## PbGaO(BO3) in Pnma, (100) face, terminated by O (out of 3 O) over B, 2 O (out of 3 O) and O, from the bulk band edges
DFT-r2SCAN results
electron affinity: 3.57 eV

## Ba2MgGe2O7 in P-421m, antimony dopant on a germanium site
r2SCAN with HSE06 band edges results
unpaired electrons (charge +1): 0.00
unpaired electrons (charge 0): 1
unpaired electrons (charge -1): 0.00

## Ba2ZrTiO6 in Fm-3m, europium dopant on a barium site
r2SCAN with HSE06 band edges results
transition level above valence band (+1/0): 2.06 eV
transition level below conduction band (+1/0): 1.81 eV

## (100) monoclinic wolframite-type cupric tungstate surface, terminated by half a layer of Cu over O
DFT-r2SCAN results
surface energy: 0.82 J/m2

## Al2CS in P-4m2, interstitial H
DD-RSH-CAM results
transition level above valence band (+1/0): 1.49 eV
transition level below conduction band (+1/0): 0.04 eV

## cadmium pyroborate (Cd2B2O5) in P-1, lithium dopant on a cadmium site, atomic position 2i: 0.23, 0.35, 0.09
DD-RSH-CAM results
remark: further charges may be stable
transition level above valence band (0/-1): 2.35 eV
transition level below conduction band (0/-1): 3.91 eV

## CrZrTe4 in P2/m
r2SCAN+rVV10 results
exfoliation energy: 21.1 meV/Å²
exfoliation energy: 92 meV/atom
layer states at Fermi level: 0.31 per eV per atom
layer work function: 5.40 eV
layer net moment: 2.67 μB per formula unit

## BiCu3O2(SeO3)2Cl in Pmmn
DFT-HSE06 results
theoretical layer band gap: 3.15 eV

## aluminium selenite (Al2(SeO3)3) in P63/m, (11-22) face, terminated by O (out of SeO) over 2 O (out of 3 O), SeO, 2 Al (out of Al2SeO), SeO (out of Al2SeO), O (out of 3 O), Se (out of SeO) and 3 O, from the bulk band edges
DFT-r2SCAN results
electron affinity: 1.91 eV

## praseodymium oxide bromide (PrOBr) in P4/nmm, terbium dopant on a praseodymium site, in the growth environment that most promotes this defect
r2SCAN+rVV10 with HSE06 band edges results
formation energy with Fermi level at valence band top (charge 0): 0.18 eV

## hafnium zirconate (HfZrO4) in Pc, tantalum dopant on a hafnium site, ordered mixed crystal
DFT-r2SCAN results
metastable transition level above valence band (-1/-2): 4.44 eV

## (10-10) Y2Co12P7 surface in P-6, terminated by CoP over Co
DFT-r2SCAN results
work function: 4.69 eV